Computed values

Crystal & Space group & System & Method & Remark & Isotropic ⁶⁹Ga hyperfine coupling a [MHz] & Axial ⁶⁹Ga hyperfine coupling b (A∥ = a + 2b) [MHz] \\
\hline
hexagonal GaN & - & Ga-site Co, charge -1, spin 3/2, about C3v symmetry, nucleus: Ga with 4 N at 1.91 to 1.96 Å, 3.18 Å from the atom with the most spin, mean of 6 alike & r2SCAN on HSE06 geometries & the isotropic part lacks core polarization; in a test radical the isotropic part was over 25% off the all-electron value & 2.19 & -0.52 \\
InGaZnO4 & P2/m & native O interstitial, Ga and Zn ordered in rows, charge -1, spin 1/2, about Cs symmetry, nucleus: Ga with 5 O at 1.82 to 2.09 Å, 3.35 Å from the atom with the most spin & r2SCAN on HSE06 geometries & this charge is never the stable one; the state is in doubt; the isotropic part lacks core polarization; in a test radical the isotropic part was over 25% off the all-electron value & -62.7 & 2.54 \\
monoclinic Ga2O3 & - & vacancy–Al complex (V_Ga–Al_Ga), charge -1, spin 1, on the Ga site with 4 O at a mean 1.84 Å and the Ga site with 4 O at a mean 1.84 Å, about C2h symmetry, nucleus: Ga with 4 O at 1.82 to 1.86 Å, 4.28 Å from the atom with the most spin, mean of 2 alike & HSE & the isotropic part lacks core polarization & -1.99 & 0.18 \\
cubic GaAs & - & interstitial C atom, charge +1, spin 1/2, about C2v symmetry, nucleus: Ga with 4 As at 2.43 to 2.46 Å, 3.47 Å from the atom with the most spin, mean of 4 alike & DD-PBE0 on HSE06 geometries & the isotropic part lacks core polarization & 117 & 9.00 \\